Calculated properties

Calculations on Ta2Co3Ni intermetallic (space group R-3m) with mBEEF (remark: doubtful: the cell and its end members may not have kept one structure) yield an energy of mixing ΔE_mix (reference states: TaCo2 and TaNi2, both in space group Fd-3m) of 11.73 meV/atom. Calculations on Ta2CoNi3 (space group R-3m) with mBEEF (remark: doubtful: the cell and its end members may not have kept one structure) yield an energy of mixing ΔE_mix (reference states: TaCo2 and TaNi2, both in space group Fd-3m) of -5.043 meV/atom.